Computed values

## Ga3Zn4AgY2 [P-4m2, No. 115]
r2SCAN results
4s orbital population per Ga atom (occupied states): 1.4
centre of gravity of the occupied Ga 4s states with respect to the Fermi energy: -6.79 eV
4p orbital population per Ga atom (occupied states): 3.1
centre of gravity of the occupied Ga 4p states with respect to the Fermi energy: -2.78 eV

## RhLaSb [Pnma, No. 62]
r2SCAN results
5d orbital population per La atom (occupied states): 2.2
centre of gravity of the occupied La 5d states with respect to the Fermi energy: -2.37 eV
4f orbital population per La atom (occupied states): 0.2
centre of gravity of the occupied La 4f states with respect to the Fermi energy: -1.66 eV
4d orbital population per Rh atom (occupied states): 8.4
centre of gravity of the occupied Rh 4d states with respect to the Fermi energy: -2.11 eV

## CsSbCl4 [C2/m, No. 12]
r2SCAN+rVV10 results
5p orbital population per Cs atom (occupied states): 6.0
Cs 5p-band center vs. VBM (occupied states): -6.67 eV
5s orbital population per Sb atom (occupied states): 1.9
Sb 5s-band center vs. VBM (occupied states): -6.94 eV
5p orbital population per Sb atom (occupied states): 2.0
3p orbital population per Cl atom (occupied states): 5.5

## C12H18Cl4N2OZn [P-1, No. 2]
r2SCAN+rVV10 results
2p orbital population per N atom (occupied states): 3.9
N 2p-band center vs. VBM (occupied states): -7.70 eV
1s orbital population per H atom (occupied states): 0.6
H 1s-band center vs. VBM (occupied states): -5.86 eV
3d orbital population per Zn atom (occupied states): 10
Zn 3d-band center vs. VBM (occupied states): -4.99 eV

## SnZn5Pr2 [Cmcm, No. 63]
r2SCAN results
5d orbital population per Pr atom (occupied states): 2.7
centre of gravity of the occupied Pr 5d states with respect to the Fermi energy: -1.96 eV
3d orbital population per Zn atom (occupied states): 10
centre of gravity of the occupied Zn 3d states with respect to the Fermi energy: -7.33 eV
5s orbital population per Sn atom (occupied states): 1.5
centre of gravity of the occupied Sn 5s states with respect to the Fermi energy: -7.54 eV

## Ba6Ge2O [P21/c]
r2SCAN results
5p orbital population per Ba atom (occupied states): 5.9
Ba 5p-band center vs. VBM (occupied states): -14.40 eV
4s orbital population per Ge atom (occupied states): 1.8
Ge 4s-band center vs. VBM (occupied states): -7.49 eV
4p orbital population per Ge atom (occupied states): 4.2
Ge 4p-band center vs. VBM (occupied states): -1.29 eV

## GaPt9V2 [P4/mmm, No. 123]
r2SCAN results
3d orbital population per V atom (occupied states): 3.7
centre of gravity of the occupied V 3d states with respect to the Fermi energy: -2.46 eV
5d orbital population per Pt atom (occupied states): 8.9
centre of gravity of the occupied Pt 5d states with respect to the Fermi energy: -3.83 eV
4s orbital population per Ga atom (occupied states): 1.3
centre of gravity of the occupied Ga 4s states with respect to the Fermi energy: -7.12 eV

## GaMnBa2Se5 [Cmc21, No. 36]
r2SCAN+rVV10 results
4p orbital population per Ga atom (occupied states): 1.8
4p orbital population per Se atom (occupied states): 4.9
centre of gravity of the occupied Se 4p states with respect to the Fermi energy: -2.31 eV

## Ga2Pd3Sc [P63/mmc, No. 194]
r2SCAN results
4p orbital population per Ga atom (occupied states): 2.3
centre of gravity of the occupied Ga 4p states with respect to the Fermi energy: -3.46 eV

## WV2Te6 [C2/m, No. 12]
r2SCAN+rVV10 results
5p orbital population per Te atom (occupied states): 4.2
centre of gravity of the occupied Te 5p states with respect to the Fermi energy: -3.12 eV

## Cs2P2S6 [Immm, No. 71]
r2SCAN+rVV10 results
5p orbital population per Cs atom (occupied states): 6.0
Cs 5p-band center vs. VBM (occupied states): -7.15 eV
3p orbital population per P atom (occupied states): 2.8
3p orbital population per S atom (occupied states): 4.6
S 3p-band center vs. VBM (occupied states): -2.09 eV

## ThCu3Al2 [Cmmm]
r2SCAN results
3p orbital population per Al atom (occupied states): 2.5
centre of gravity of the occupied Al 3p states with respect to the Fermi energy: -3.19 eV

## Cm4Zr3TiO14 [R-3m, No. 166]
r2SCAN results
3d orbital population per Ti atom (occupied states): 1.9
Ti 3d-band center vs. VBM (occupied states): -3.70 eV
2p orbital population per O atom (occupied states): 4.9
O 2p-band center vs. VBM (occupied states): -2.93 eV

## ScMg6Zr [P4/mmm]
r2SCAN results
3d orbital population per Sc atom (occupied states): 2.3
centre of gravity of the occupied Sc 3d states with respect to the Fermi energy: -0.91 eV
4d orbital population per Zr atom (occupied states): 3.9
centre of gravity of the occupied Zr 4d states with respect to the Fermi energy: -1.27 eV

## La6SbAs3Te2 [C2/m, No. 12]
r2SCAN+rVV10 results
5d orbital population per La atom (occupied states): 2.0
4f orbital population per La atom (occupied states): 0.2
centre of gravity of the occupied La 4f states with respect to the Fermi energy: -2.13 eV
5s orbital population per Sb atom (occupied states): 1.5
centre of gravity of the occupied Sb 5s states with respect to the Fermi energy: -8.97 eV
5p orbital population per Sb atom (occupied states): 3.7

## Pd4Ti2ZrAs4 [Pm, No. 6]
r2SCAN results
4s orbital population per As atom (occupied states): 1.6
centre of gravity of the occupied As 4s states with respect to the Fermi energy: -12.06 eV
4p orbital population per As atom (occupied states): 3.8
centre of gravity of the occupied As 4p states with respect to the Fermi energy: -4.13 eV

## Ga7ZnSr2 [P-4m2, No. 115]
r2SCAN results
3d orbital population per Zn atom (occupied states): 10
centre of gravity of the occupied Zn 3d states with respect to the Fermi energy: -7.53 eV
4s orbital population per Ga atom (occupied states): 1.1
centre of gravity of the occupied Ga 4s states with respect to the Fermi energy: -6.65 eV
4p orbital population per Ga atom (occupied states): 2.4
centre of gravity of the occupied Ga 4p states with respect to the Fermi energy: -3.24 eV

## Ga4Pt2Sc3 [C2/m, No. 12]
r2SCAN results
4p orbital population per Ga atom (occupied states): 2.4
centre of gravity of the occupied Ga 4p states with respect to the Fermi energy: -3.12 eV

## Ba3Al10TiO20 [C2/m]
r2SCAN results
5p orbital population per Ba atom (occupied states): 5.9
Ba 5p-band center vs. VBM (occupied states): -10.00 eV
3p orbital population per Al atom (occupied states): 0.7
Al 3p-band center vs. VBM (occupied states): -3.26 eV
3d orbital population per Ti atom (occupied states): 1.9
Ti 3d-band center vs. VBM (occupied states): -3.13 eV

## barium monogermanide (BaGe) [Cmcm, No. 63]
r2SCAN results
5p orbital population per Ba atom (occupied states): 6.0
centre of gravity of the occupied Ba 5p states with respect to the Fermi energy: -14.23 eV
4s orbital population per Ge atom (occupied states): 1.6
centre of gravity of the occupied Ge 4s states with respect to the Fermi energy: -8.16 eV
4p orbital population per Ge atom (occupied states): 3.5
centre of gravity of the occupied Ge 4p states with respect to the Fermi energy: -2.13 eV

## Au3Zr [Pmmn, No. 59]
r2SCAN results
4d orbital population per Zr atom (occupied states): 3.1
centre of gravity of the occupied Zr 4d states with respect to the Fermi energy: -3.00 eV
5d orbital population per Au atom (occupied states): 9.6
centre of gravity of the occupied Au 5d states with respect to the Fermi energy: -5.01 eV

## AlGaIr2Ta2Li2 [P-4m2, No. 115]
r2SCAN results
4p orbital population per Ga atom (occupied states): 2.7
Ga 4p-band center vs. VBM (occupied states): -3.10 eV
3p orbital population per Al atom (occupied states): 2.6
Al 3p-band center vs. VBM (occupied states): -3.00 eV

## NiLiCs2F6 [C2/m, No. 12]
r2SCAN+U results
5p orbital population per Cs atom (occupied states): 6.0
Cs 5p-band center vs. VBM (occupied states): -5.44 eV
3d orbital population per Ni atom (occupied states): 7.9
Ni 3d-band center vs. VBM (occupied states): -3.29 eV
2p orbital population per F atom (occupied states): 5.7
F 2p-band center vs. VBM (occupied states): -2.50 eV

## YZrRu2 [P4/mmm]
r2SCAN results
4d orbital population per Y atom (occupied states): 2.1
centre of gravity of the occupied Y 4d states with respect to the Fermi energy: -2.14 eV
4d orbital population per Zr atom (occupied states): 2.8
centre of gravity of the occupied Zr 4d states with respect to the Fermi energy: -2.19 eV
4d orbital population per Ru atom (occupied states): 7.4
centre of gravity of the occupied Ru 4d states with respect to the Fermi energy: -1.88 eV

## YbPrS3 [Cmcm, No. 63]
r2SCAN results
5d orbital population per Pr atom (occupied states): 1.7
5d orbital population per Yb atom (occupied states): 1.9
4f orbital population per Yb atom (occupied states): 13.3
centre of gravity of the occupied Yb 4f states with respect to the Fermi energy: -1.58 eV
3p orbital population per S atom (occupied states): 4.7
centre of gravity of the occupied S 3p states with respect to the Fermi energy: -1.93 eV

## Pd5Mg2GeSi2 [P4/mbm, No. 127]
r2SCAN results
3p orbital population per Si atom (occupied states): 3.0
centre of gravity of the occupied Si 3p states with respect to the Fermi energy: -4.50 eV

## BiLa4As3 [Pmmm, No. 47]
r2SCAN+rVV10 results
5d orbital population per La atom (occupied states): 1.9
4f orbital population per La atom (occupied states): 0.2
centre of gravity of the occupied La 4f states with respect to the Fermi energy: -1.19 eV
6s orbital population per Bi atom (occupied states): 1.5
centre of gravity of the occupied Bi 6s states with respect to the Fermi energy: -10.05 eV
6p orbital population per Bi atom (occupied states): 3.7

## Rh3Mg5 [I4/mmm, No. 139]
r2SCAN results
4d orbital population per Rh atom (occupied states): 8.9
centre of gravity of the occupied Rh 4d states with respect to the Fermi energy: -1.99 eV

## ZnNb6Ta [Amm2, No. 38]
r2SCAN results
5d orbital population per Ta atom (occupied states): 4.0
centre of gravity of the occupied Ta 5d states with respect to the Fermi energy: -1.88 eV
4d orbital population per Nb atom (occupied states): 4.3
centre of gravity of the occupied Nb 4d states with respect to the Fermi energy: -1.84 eV
3d orbital population per Zn atom (occupied states): 9.9
centre of gravity of the occupied Zn 3d states with respect to the Fermi energy: -7.16 eV

## In2La [Fd-3m, No. 227]
r2SCAN results
5p orbital population per In atom (occupied states): 2.0
centre of gravity of the occupied In 5p states with respect to the Fermi energy: -2.77 eV

## Ru5Ti3P4 [Pm, No. 6]
r2SCAN results
3d orbital population per Ti atom (occupied states): 2.9
centre of gravity of the occupied Ti 3d states with respect to the Fermi energy: -2.36 eV
4d orbital population per Ru atom (occupied states): 7.3
centre of gravity of the occupied Ru 4d states with respect to the Fermi energy: -3.08 eV
3p orbital population per P atom (occupied states): 3.5
centre of gravity of the occupied P 3p states with respect to the Fermi energy: -5.43 eV

## NpPdNa2O6 [R-3, No. 148]
r2SCAN results
2p orbital population per O atom (occupied states): 4.7
O 2p-band center vs. VBM (occupied states): -2.57 eV